r²SCAN run on Tb7Cu2Te2 [Imm2], (001) surface finished: surface energy = 0.89 J/m2
r²SCAN run on Ca2Al2O5 [Ima2], (110) surface finished: surface energy = 1.53 J/m2
r²SCAN run on AsInPd2(11-1) [P2_1/c, #14] finished: surface energy = 0.97 J/m2
r²SCAN+rVV10 run on Hf2ZrN4 [Pnma], (201) surface finished: surface energy = 1.83 J/m2
r²SCAN+rVV10 run on Al2Se2Te(114) [I4_1md, #109] (remark: perhaps lowered by a distortion) finished: surface energy = 0.71 J/m2
r²SCAN run on C3Ga2V5(0001) [R-3m, #166] finished: surface energy = 2.40 J/m2
r²SCAN run on Ca3CdO4(110) [Pm-3m, #221] finished: surface energy = 1.14 J/m2
r²SCAN+rVV10 run on antimonselite (antimony(III) selenide), (101) face finished: surface energy = 0.27 J/m2
r²SCAN+rVV10 run on Sn3Ti5(10-11) [P6_3/mcm, #193] finished: surface energy = 1.89 J/m2
r²SCAN run on Co4Fe3Ga(11-23) [R-3m, #166] finished: surface energy = 2.71 J/m2
r²SCAN run on Li2Mg15Sr2(01-11) [R-3m, #166] finished: surface energy = 0.71 J/m2
GGA-PBEsol run on Ga16Pd3Y4(001) [P4/mmm, #123] finished: surface energy = 1.09 J/m2
r²SCAN run on barium metaniobate(301) [Pmma, #51] (remark: may be polar) finished: surface energy = 0.95 J/m2
r²SCAN run on MgSi2(100) [P4_332, #212] (remark: perhaps lowered by a distortion) finished: surface energy = 0.46 J/m2
r²SCAN run on Al8LaMn4(111) [I4/mmm, #139] finished: surface energy = 1.43 J/m2
r²SCAN+rVV10 run on Ag3AuTe2(310) [I4_132, #214] (remark: perhaps lowered by a distortion) finished: surface energy = 0.57 J/m2
r²SCAN run on AgAlHg2Te4(102) [I-42m, #121] finished: surface energy = 0.25 J/m2
r²SCAN run on PrPd2Ga3 [P6/mmm], (10-10) surface finished: surface energy = 1.17 J/m2
r²SCAN+rVV10 run on La4O2Si(01-15) [R-3m, #166] finished: surface energy = 0.77 J/m2
r²SCAN run on Fe6Ga5 [C2/m], (010) surface finished: surface energy = 1.72 J/m2
r²SCAN run on clathrate-I Na4Si23(210) finished: surface energy = 0.86 J/m2
r²SCAN run on PdS3Si(100) [C2/m, #12] finished: surface energy = 0.04 J/m2
r²SCAN run on Cu17Sc2(02-21) [R-3m, #166] finished: surface energy = 1.62 J/m2
r²SCAN run on La6Si2Zn(031) [Ama2, #40] finished: surface energy = 0.85 J/m2
r²SCAN run on Ce5Nb2O12(11-1) [C2/m, #12] finished: surface energy = 0.97 J/m2
r²SCAN run on CGe3Nb5(21-30) [P6_3/mcm, #193] finished: surface energy = 2.18 J/m2
r²SCAN run on rhombohedral Al8Mn5(10-11) finished: surface energy = 1.35 J/m2
r²SCAN run on Cl3SeW(001) [C2/m, #12] finished: surface energy = 0.03 J/m2
r²SCAN run on Y2HgO4 [C2/m], (201) surface finished: surface energy = 0.70 J/m2
r²SCAN+rVV10 run on Cs2TeSe3 [P21/c], (100) surface finished: surface energy = 0.18 J/m2
r²SCAN run on L12 Ni3Ge [Pm-3m], (110) surface finished: surface energy = 2.15 J/m2
r²SCAN+rVV10 run on Cu2In2MgS5(20-1) [Cm, #8] finished: surface energy = 0.74 J/m2